First-principles data

An O atom (bonded to H and O, and to Hf of the surface; donating an H bond to O) of intact adsorbed H2O2 on clean m-HfO2(-111) (coverage 0.76 per nm²) was studied in PBEsol ΔSCF on r²SCAN+rVV10 geometries (remark: its lab check passed, but had no case like this; at best metastable, as a reacted form is lower; less sure, as electrons probably drifted into a level that the hole pulls down), where its E_B(O 1s) (adsorbate-free surface E_vac = 0, calibrated to one experimental line) equals 538.38 eV and its O 1s CLS relative to the substrate component equals 2.73 eV.

The band of the umbrella of CH3 bonded to N (one mode per cell) at the reacting site after the step NMe2* → NMe* + CH3* (earlier: NMe2 is adsorbed alone) on Mo(110) with no preadsorbed species (1.1 nm² cell) was studied in rev-vdW-DF2 (remark: such values missed their lab check in r2SCAN+rVV10; the product may have lower forms), where its ω_harm equals 1377 cm^-1.

The point defect Mn_Al in ordered Ga0.875Al0.125As in F-43m, cubic (an ordered alloy, with the pure elements as reservoirs) was studied in HSE06 (remark: a hybrid suits this metal reservoir poorly; not checked against measurements), where its formation energy (E_F = E_g/2) equals 0.35 eV, its stable charge state q at midgap E_F equals -1 e, its E_form at the VBM (q = 0) equals 0.82 eV and its E_form at the VBM (q = -1) equals 1.09 eV.

The reaction O-H* + Ge(OMe)4 → O-Ge(OMe)3* + MeOH (first ligand exchange) on α-cristobalite SiO2(101) at a hydroxyl coverage of 4.9 nm⁻² (one OH per silanol Si) (1.63 nm² cell) was studied in transition-state theory on r²SCAN+rVV10 (remark: this method missed its lab check on barriers), where its log10 of the rate constant (s⁻¹) for reaction from the adsorbed state at 100 °C equals 2.4, its log10 of the rate constant (s⁻¹) for reaction from the adsorbed state at 200 °C equals 4.4, its log10 of the rate constant (s⁻¹) for reaction from the adsorbed state at 300 °C equals 5.7 and its log10 of the rate constant (s⁻¹) for reaction from the adsorbed state at 400 °C equals 6.6.

An O atom (of a hydroxyl; neighbours Zn at 2.01 Å (which has 4 O), Zn at 2.04 Å (4 O), Zn at 2.05 Å (4 O); H at 0.969 Å; 0.97 Å from the defect) at interstitial H (charge +1; as a hydroxyl; nearest metals Zn at 2.4 Å, Zn at 2.5 Å, Zn at 2.6 Å, Zn at 3.2 Å and Zn at 3.2 Å) in amorphous Ga-Zn oxide (Ga:Zn = 1:2) (1 eV broadening, energy scale calibrated to ZnO's measured peak) was studied in r²SCAN with a full core hole (remark: not checked against measurements; a learned potential made the glass), where its O K-edge absorption cross section at the 1st of 3 peaks equals 1.45 Mb, its O K-edge XANES peak height (absolute cross section, 2nd of 3 peaks) equals 0.59 Mb and its O K-edge XAS peak height (absolute cross section, 3rd of 3 peaks) equals 0.48 Mb.

Within HSE06 ΔSCF on r²SCAN geometries, an O atom (neighbours Ga at 1.91 Å (which has 5 O), Zn at 1.97 Å (4 O), Ga at 1.98 Å (4 O), In at 2.23 Å (6 O); 2.34 Å from the defect) at an O vacancy (charge 0; the missing O was bonded to 1 In, 2 Ga and 1 Zn; nearest metals In at 1.6 Å, Ga at 1.6 Å, Ga at 2.7 Å, Zn at 3.1 Å and Ga at 3.2 Å) in a-In–Ga–Zn–O with cation ratio In:Ga:Zn = 3:2:1 (remark: not checked against measurements; a learned potential made the glass; the structure isn't a minimum in HSE06) is found to have a XPS chemical shift ΔE_b of the O 1s level relative to its mean in the defect-free film of 0.30 eV.

the reactant complex of the gas-phase reaction Hf(N(CH3)2)3Cp + cyclo[NHSiH2NHSiH2] → Hf(NHSiH2NHSiH2(cyclo[CHCHCHCHCH]))(N(CH3)2)3 (singlet; second reactant: a molecular model of a silazane ring of two Si; surface modeled: silicon nitride) was studied in ωB97X-D3(BJ) (remark: a structure keeps a stray imaginary mode), where its entropy change from the isolated reactants at 298 K and 1 bar equals -224.5 J/(mol K).

The O atom (of those within 4 Å) whose 1s level changes most at an O vacancy (charge 0) in amorphous In-Zn oxide (In:Zn = 5:1) was studied in LAK with a full core hole on r²SCAN geometries (remark: such values missed their lab check; a learned potential made the glass; most sites may ionize in a larger cell; some sites aren't minima in HSE06; some sites include a lasting rearrangement of the glass), where its ⟨ΔE_centroid⟩ (O K-edge XAS, same atom with defect minus without, mean over the 8 sites bonded to 3 In and 1 Zn) equals -0.02 eV and its shift of the O K-edge absorption centroid relative to the same atom without the defect, mean over the 4 sites bonded to 4 In equals -0.31 eV.

CH3F adsorbed on Si-terminated ZrSi2(021) (axes c < a < b) was studied in rev-vdW-DF2, where its adsorption-induced change in zero-point energy equals 0.03 eV, its q_Bader(ads) equals -0.07 e, its work function change upon adsorption at one adsorbate per 0.92 nm² equals -0.72 eV and its upper end of the adsorbate's harmonic vibrational spectrum equals 3069 cm^-1.

Ca on Si's site in 4H-SiC in P63mc (4H polytype, charge +1, spin 3/2, on the quasi-cubic site of Si, about Cs symmetry, nucleus: Si with 4 C at 1.86 to 1.89 Å, 1.86 Å from the atom with the most spin, mean of 6 alike) was studied in r²SCAN on HSE06 geometries (remark: a state with opposed spins is lower; the ground state is unsure; the isotropic part lacks core polarization), where its isotropic hyperfine interaction with the ²⁹Si nucleus equals 8.71 MHz and its anisotropic ²⁹Si hyperfine constant b (A∥ = a + 2b) equals 0.20 MHz.

The point defect Bi_Y in cubic yttria (charge -1, spin 1/2, on the Y site with 6 O at a mean 2.28 Å, about C3 symmetry, nucleus: Y with 6 O at 2.19 to 2.38 Å, 3.56 Å from the atom with the most spin, mean of 3 alike) was studied in HSE06 (remark: this charge is never the stable one; the isotropic part lacks core polarization), where its smallest-magnitude principal component of A(⁸⁹Y) equals -0.20 MHz, its yttrium-89 principal hyperfine coupling of intermediate magnitude equals 0.68 MHz and its ⁸⁹Y hyperfine A-tensor eigenvalue of largest magnitude equals 0.88 MHz.

Within HSE06 + transition-state theory with r²SCAN prefactors, oxygen vacancy in amorphous Ga–Zn–O (Ga:Zn = 1:5) (150-atom sample no. 6) (remark: a learned potential made the glass; not checked against measurements; corrected for the glass's own relaxation) is found to have an activation energy E_a for diffusion of the defect with charge +2 between 100 and 400 °C of 1.68 eV and a base-10 logarithm of the diffusivity prefactor D_0 in cm²/s in the +2 charge state, 100–400 °C of 0.9.

the aqueous oxidation of the Ge-Ge bond of GeH3-GeH3 (a cluster model of germanium) by H2O2 with HCl (3 further explicit waters, etchant at 1 mol/L, its parts already together, one-step oxidation) was studied in B3LYP-D4/C-PCM (remark: this method missed its lab check; ωB97M-V's barriers for Ge and SiGe are far above those from measured etch rates), where its ΔG at 25 °C from the lower to the upper of the two points defining the ωB97M-V barrier equals 126.4 kJ mol⁻¹.

gaseous SnS2 (name: tin disulfide) was studied in binary-encounter-Bethe (BEB) theory on G0W0 levels//ωB97X-D3(BJ) (remark: not checked against measurements), where its electron energy at which the ionization cross section peaks equals 54 eV.

the SiH3CH3* → SiH2CH3* + H* step on Si-terminated TaSi2(10-12) at a CH3O precoverage of 7.9 nm⁻² (1.53 nm² cell) was studied in RPBE//rev-vdW-DF2 (remark: the layer has a lower arrangement that the search missed; the surface itself rearranges; counts from the reactant's rearranged layer; the top may be too high, as its layer is in a higher form than the reactant's; the search may have missed a lower arrangement of the layer; may include a further rebuilding of the surface; the barrier may be far too high, as the top wasn't joined to the reactant; any barrier to entering the layer is left out; no saddle, as the path falls straight to the products), where its E_max(proposed path) − E(gas-phase reactant) equals 1.66 eV.

Within r²SCAN with HSE06 band edges + a hydrogenic model with r²SCAN's band mass, the point defect Ga_Mg in ordered Mg0.5Zn0.5O in Pmc21, orthorhombic (an ordered alloy, in the growth that favours it most, with chemical potentials relative to the elements of -0.48 eV for Ga and -2.66 eV for Mg) (remark: the host itself is unstable; the chemical potentials are unsure; not checked against measurements) is found to have an E_form at the VBM (q = 0) of 0.41 eV.

A nearest-neighbor O_P–H_i pair in 3C-gallium(III) phosphide (charge +1, spin 1/2, about Cs symmetry, nucleus: Ga with 4 P at 2.35 to 2.36 Å, 3.73 Å from the atom with the most spin, mean of 2 alike) was studied in DD-PBE0 on HSE06 geometries (remark: this charge is never the stable one), where its spin density integrated over the atom's Voronoi cell equals 0.019 electrons.

Within r2SCAN, an O atom (bonded to 1 In and 3 Zn; 2.16 Å from the defect) at an O vacancy with one H 2.6 Å away (charge -1; as H on metal; the missing O was bonded to 3 In and 1 Zn; the metals nearest to the vacant site are In at 1.8 Å, Zn at 2.3 Å, In at 2.3 Å, In at 2.6 Å and Zn at 2.8 Å) in a-In–Ga–Zn–O with cation ratio In:Ga:Zn = 2:1:3 (remark: not checked against measurements; a learned potential made the glass; it may ionize in a larger cell; metals trap two of the electrons, and in HSE06 such forms are almost never as stable as charge +1; without the cell's charged background, about 0.2 eV higher per unit of positive charge; with the core hole its sign may differ) is found to have a ΔE_B(O 1s, initial state) with respect to the pristine-film O average of -0.18 eV and an O 1s binding energy shift in the initial-state approximation, relative to the same atom without the defect of 0.57 eV.

Within HSE06 on r²SCAN geometries, an O atom (bonded to 2 Ga and 1 Zn; 3.88 Å from the defect) at an O vacancy (charge +2; the missing O was bonded to 2 In and 1 Zn; nearest metals In at 1.7 Å, In at 2.4 Å, Zn at 2.8 Å, Ga at 3.1 Å and Zn at 3.5 Å) in amorphous In-Ga-Zn oxide (In:Ga:Zn = 2:1:2) (remark: such values missed their lab check; a learned potential made the glass) is found to have an oxygen-17 quadrupolar coupling C_Q of 4.16 MHz.

Within spin-polarized r²SCAN+rVV10 on geometries relaxed without spin, a shorted capacitor of tetragonal (P42/nmc) Hf0.5Zr0.5O2 (100) between O-ended IrO2(100) electrodes (8 cation planes thick, ordered alloy, clamped to the polar phase's lattice, pseudocubic indices, fourfold axis in the plane along the polar phase's long axis, rutile IrO2 strained to fit the film, abrupt single-domain model) (remark: the same calculation in HSE06 missed its lab check; an electrode reconstructed) is found to have an average electron Schottky barrier of the top and bottom interfaces of 2.66 eV and an E_F − E_VBM (mean of both interfaces) of 2.06 eV.

a Pca2_1 Hf0.5Zr0.5O2 (110) slab in vacuum (8 cation layers) (polar axis c, Hf and Zr in alternate planes, with 1 × (O added as a peroxide) on each face per 37 Å² cell) was studied in HSE06 on r²SCAN+rVV10 geometries (remark: not checked against measurements), where its E_surf (mean of both faces, relative to the crystal and free O2 at 0 K) equals 1.6 J/m², its E − E_ref (ref.: bulk monoclinic P21/c with isolated O2 at 0 K) equals 538.5 meV per cation, its bulk energy difference ΔE, parent phase minus monoclinic (P21/c) phase equals 67.1 meV per cation, its peroxide formation energy per added O, referenced to the clean slab and O2 (negative = exothermic) equals 0.119 eV, its magnitude of the vacuum potential step across the slab equals 0.02 eV and its ΔIP vs. bare film (bulk VBM reference, mean of both surfaces) equals 1.32 eV.

Within HSE06, P_Si near the Si4O5N2/Si(001) interface (1.6 Å into the amorphous Si4O5N2 from interface 2, at a site bonded to 1 N + 3 O) (remark: one site in one model; one charge is only metastable; includes a wider rearrangement of the stack; this method missed its lab check) is found to have a vertical transition level relative to the Si valence band maximum, q = -1 → 0 of 1.08 eV, a reorganization energy in the final charge state, q = -1 → 0 of 0.30 eV and a total mass-weighted displacement, 0/-1 of 2.4 amu^½ Å.

Within r2SCAN, interstitial Cu at the core of the 30° Shockley partial dislocation with Se core atoms in zinc(II) selenide in F-43m, cubic (Burgers vector 1/6⟨112⟩, line along ⟨110⟩, glide plane (111), lowest core structure found, one defect per 16.0 Å of line) (remark: this method missed its lab check in Si; includes the potential of a charged line, which depends on the cell) is found to have a dislocation binding energy for a Fermi level 0.59 eV above the valence band maximum, positive if attractive of 1.57 eV and a dislocation binding energy for a Fermi level 1.77 eV above the valence band maximum, positive if attractive of 1.57 eV.

Mn substituting for Ru at the coincidence interface of RuAl(110) with O-terminated α-quartz SiO2(0001) (substituting on the most compressed Ru site, one solute atom per 1.26 nm², matched at 10:6 surface cells, rotated by 0°, SiO2 strained by 1.1% and -1%) was studied in r2SCAN (remark: not checked against measurements; an idealized interface, with no sites tried inside the SiO2; the partner has distorted; the host has moments that may be an artifact; the interface was relaxed in a higher electronic state), where its solute binding energy relative to a substitutional site in bulk RuAl, negative if bound equals 0.02 eV.